DFT results

Calculations on Pd3 Si3 Ti2 Zr1 [No. 156] with PBEsol yield an elastic constant C13 of 102.7 GPa, an elastic constant C33 of 262.9 GPa, an elastic constant C44 of 53.34 GPa, a Poisson's ratio (Hill average) of 0.327, a longitudinal speed of sound in a polycrystal of 6.096 km/s and a transverse speed of sound in a polycrystal of 3.094 km/s.
Calculations on Au1 Ga1 Se2 [No. 84] with LDA yield an elastic constant C13 of 8.86 GPa, an elastic constant C33 of 59.08 GPa, an elastic constant C44 of 3.40 GPa, a Poisson's ratio (Hill average) of 0.325, a longitudinal speed of sound in a polycrystal of 1.981 km/s and a transverse speed of sound in a polycrystal of 1.008 km/s.
With rVV10, we obtain for Sr2SCl2 [R-3m] an elastic constant C13 of 14.43 GPa, an elastic constant C33 of 25.79 GPa, an elastic constant C44 of 9.39 GPa and a Poisson's ratio (Hill average) of 0.279.
With rVV10, we obtain for S4 Se6 Ti2 V3 [No. 156] an elastic constant C13 of 17.44 GPa, an elastic constant C33 of 45.74 GPa, an elastic constant C44 of 13.84 GPa, a largest spin moment on one atom of 1.049 μB and a Poisson's ratio (Hill average) of 0.242.
Calculations on Br2 Fr1 K1 [No. 166] with PBEsol yield an elastic constant C13 of 11.10 GPa, an elastic constant C33 of 19.80 GPa, an elastic constant C44 of 10.64 GPa, a Poisson's ratio (Hill average) of 0.294, a longitudinal speed of sound in a polycrystal of 2.281 km/s and a transverse speed of sound in a polycrystal of 1.232 km/s.
With PBEsol, we obtain for Cu2 La1 Ni1 [No. 166] an elastic constant C13 of 55.86 GPa, an elastic constant C33 of 134.3 GPa, an elastic constant C44 of 12.39 GPa, a Drude plasma energy (mean over directions) of 4.085 eV, a Drude plasma energy (in the basal plane) of 4.491 eV and a Drude plasma energy (along c) of 3.117 eV.
Calculations on Co6 Ga1 Sn4 Zn1 [No. 191] with PBEsol yield an elastic constant C13 of 79.09 GPa, an elastic constant C33 of 287.5 GPa, an elastic constant C44 of 74.25 GPa, a largest spin moment on one atom of 0.751 μB, a Poisson's ratio (Hill average) of 0.338 and a longitudinal speed of sound in a polycrystal of 4.987 km/s.
With PBEsol, we obtain for ordered NaBeP0.5As0.5 [No. 187] an elastic constant C13 of 11.20 GPa, an elastic constant C33 of 58.28 GPa, an elastic constant C44 of 20.53 GPa, a Poisson's ratio (Hill average) of 0.199, a longitudinal speed of sound in a polycrystal of 6.136 km/s and a transverse speed of sound in a polycrystal of 3.763 km/s.
With PBEsol, we obtain for Au1 Ba1 Zn2 [No. 166] an elastic constant C13 of 23.60 GPa, an elastic constant C33 of 66.67 GPa, an elastic constant C44 of 9.44 GPa, a Poisson's ratio (Hill average) of 0.358, a longitudinal speed of sound in a polycrystal of 3.027 km/s and a transverse speed of sound in a polycrystal of 1.425 km/s.
With rVV10, we obtain for Bi2STeCl2 [P3m1] an elastic constant C13 of 17.55 GPa, an elastic constant C33 of 28.43 GPa, an elastic constant C44 of 11.40 GPa and a Poisson's ratio (Hill average) of 0.291.
Calculations on H2 Pd1 Rb2 [No. 139] with PBEsol yield an elastic constant C13 of 6.96 GPa, an elastic constant C33 of 33.80 GPa, an elastic constant C44 of 4.85 GPa, a Poisson's ratio (Hill average) of 0.283, a longitudinal speed of sound in a polycrystal of 2.608 km/s and a transverse speed of sound in a polycrystal of 1.435 km/s.
With LDA, we obtain for Cl6 Cs1 In1 Tl2 [No. 146] an elastic constant C13 of 13.52 GPa, an elastic constant C33 of 9.17 GPa, an elastic constant C44 of 5.44 GPa, a Poisson's ratio (Hill average) of 0.405, a longitudinal speed of sound in a polycrystal of 1.971 km/s and a transverse speed of sound in a polycrystal of 0.789 km/s.
Calculations on Cu2 Mg1 O2 Se2 Sr2 [No. 139] with PBEsol yield an elastic constant C13 of 45.79 GPa, an elastic constant C33 of 104.1 GPa, an elastic constant C44 of 28.78 GPa, a Poisson's ratio (Hill average) of 0.277, a longitudinal speed of sound in a polycrystal of 4.830 km/s and a transverse speed of sound in a polycrystal of 2.681 km/s.
With PBEsol, we obtain for Ca1 Ge1 Se4 Zn1 [No. 82] an elastic constant C13 of 14.77 GPa, an elastic constant C33 of 18.52 GPa, an elastic constant C44 of 12.68 GPa, a Poisson's ratio (Hill average) of 0.354, a longitudinal speed of sound in a polycrystal of 2.610 km/s and a transverse speed of sound in a polycrystal of 1.242 km/s.
Calculations on MoNiCu [I4mm] with HSE06 yield an elastic constant C13 of 153.5 GPa, an elastic constant C33 of 272.6 GPa, an elastic constant C44 of 128.2 GPa, a Poisson's ratio (Hill average) of 0.309, a longitudinal speed of sound in a polycrystal of 5.824 km/s and a transverse speed of sound in a polycrystal of 3.064 km/s.
Calculations on HfSnSSe3 [P3m1] with rev-vdW-DF2 yield an elastic constant C13 of 9.49 GPa, an elastic constant C33 of 30.49 GPa, an elastic constant C44 of 9.05 GPa and a Poisson's ratio (Hill average) of 0.230.
With PBEsol, we obtain for Co1 Mn4 Nb6 Pd1 [No. 139] an elastic constant C13 of 184.0 GPa, an elastic constant C33 of 300.9 GPa, an elastic constant C44 of 68.70 GPa, a largest spin moment on one atom of 1.096 μB, a Poisson's ratio (Hill average) of 0.358 and a longitudinal speed of sound in a polycrystal of 5.883 km/s.
With PBEsol, we obtain for TaAu2 [P6/mmm] an elastic constant C13 of 114.6 GPa, an elastic constant C33 of 420.3 GPa, an elastic constant C44 of 41.10 GPa, a Poisson's ratio (Hill average) of 0.352, a longitudinal speed of sound in a polycrystal of 4.064 km/s and a transverse speed of sound in a polycrystal of 1.943 km/s.
Calculations on Ag1 Gd1 O1 [No. 129] with PBEsol yield an elastic constant C13 of 46.28 GPa, an elastic constant C33 of 107.2 GPa, an elastic constant C44 of 16.17 GPa, a largest spin moment on one atom of 6.742 μB, a Poisson's ratio (Hill average) of 0.322 and a longitudinal speed of sound in a polycrystal of 3.671 km/s.
Calculations on Hf1 O4 Sn2 [No. 135] with PBEsol yield an elastic constant C13 of 30.56 GPa, an elastic constant C33 of 169.1 GPa, an elastic constant C44 of 21.21 GPa and a Poisson's ratio (Hill average) of 0.381.
With PBEsol, we obtain for ordered Hg0.125Zn0.875Se [No. 156] an elastic constant C13 of 39.06 GPa, an elastic constant C33 of 115.9 GPa, an elastic constant C44 of 22.48 GPa, a Poisson's ratio (Hill average) of 0.317, a longitudinal speed of sound in a polycrystal of 4.094 km/s and a transverse speed of sound in a polycrystal of 2.118 km/s.
With r2SCAN, we obtain for Cu5 Fe4 [No. 139] an elastic constant C13 of 147.2 GPa, an elastic constant C33 of 162.8 GPa, an elastic constant C44 of 96.94 GPa, a largest spin moment on one atom of 2.899 μB, a Poisson's ratio (Hill average) of 0.362 and a longitudinal speed of sound in a polycrystal of 5.070 km/s.
Calculations on KHSe [R3m] with r2SCAN yield an elastic constant C13 of 9.75 GPa, an elastic constant C33 of 18.48 GPa, an elastic constant C44 of 10.96 GPa, a Poisson's ratio (Hill average) of 0.318, a longitudinal speed of sound in a polycrystal of 2.972 km/s and a transverse speed of sound in a polycrystal of 1.534 km/s.
Calculations on Ca1 Li2 S2 [No. 164] with rev-vdW-DF2 yield an elastic constant C13 of 27.11 GPa, an elastic constant C33 of 97.03 GPa, an elastic constant C44 of 39.65 GPa, a Poisson's ratio (Hill average) of 0.202, a longitudinal speed of sound in a polycrystal of 6.795 km/s and a transverse speed of sound in a polycrystal of 4.153 km/s.
Calculations on ScZn2In [P4/mmm] with PBEsol yield an elastic constant C13 of 60.89 GPa, an elastic constant C33 of 116.8 GPa, an elastic constant C44 of 56.53 GPa, a Drude plasma energy (mean over directions) of 6.032 eV, a Drude plasma energy (in the basal plane) of 5.766 eV and a Drude plasma energy (along c) of 6.531 eV.
Calculations on ordered Cd0.75Zn0.25S0.75Te0.25 [No. 160] with PBEsol yield an elastic constant C13 of 41.85 GPa, an elastic constant C33 of 96.13 GPa, an elastic constant C44 of 16.57 GPa, a Poisson's ratio (Hill average) of 0.354, a longitudinal speed of sound in a polycrystal of 4.026 km/s and a transverse speed of sound in a polycrystal of 1.914 km/s.
With PBEsol, we obtain for Cd2 Ga1 Li1 Te4 [No. 121] an elastic constant C13 of 29.54 GPa, an elastic constant C33 of 45.58 GPa, an elastic constant C44 of 19.31 GPa, a Poisson's ratio (Hill average) of 0.328, a longitudinal speed of sound in a polycrystal of 3.137 km/s and a transverse speed of sound in a polycrystal of 1.589 km/s.
Calculations on Co1 Mn2 Ni9 [No. 164] with PBEsol yield an elastic constant C13 of 112.7 GPa, an elastic constant C33 of 413.7 GPa, an elastic constant C44 of 93.68 GPa, a largest spin moment on one atom of 3.202 μB, a Poisson's ratio (Hill average) of 0.283 and a longitudinal speed of sound in a polycrystal of 6.261 km/s.
With SOGGA, we obtain for Sr2H3Br [P-3m1] an elastic constant C13 of 18.54 GPa, an elastic constant C33 of 67.29 GPa, an elastic constant C44 of 26.78 GPa, a Poisson's ratio (Hill average) of 0.234, a longitudinal speed of sound in a polycrystal of 4.210 km/s and a transverse speed of sound in a polycrystal of 2.482 km/s.
Calculations on Ag1 Cs1 Mg1 Te2 [No. 119] with PBEsol yield an elastic constant C13 of 13.92 GPa, an elastic constant C33 of 32.49 GPa, an elastic constant C44 of 11.78 GPa, a Poisson's ratio (Hill average) of 0.270, a longitudinal speed of sound in a polycrystal of 2.722 km/s and a transverse speed of sound in a polycrystal of 1.528 km/s.
Calculations on Pd3 Ti1 Zn2 [No. 123] with PBEsol yield an elastic constant C13 of 152.3 GPa, an elastic constant C33 of 209.9 GPa, an elastic constant C44 of 93.23 GPa, a largest spin moment on one atom of 0.231 μB, a Drude plasma energy (mean over directions) of 4.993 eV and a Drude plasma energy (in the basal plane) of 4.729 eV.
Calculations on Fe2 Ta1 Zr1 [No. 123] with PBEsol yield an elastic constant C13 of 146.2 GPa, an elastic constant C33 of 297.7 GPa, an elastic constant C44 of 55.39 GPa, a largest spin moment on one atom of 0.730 μB, a Poisson's ratio (Hill average) of 0.351 and a longitudinal speed of sound in a polycrystal of 5.119 km/s.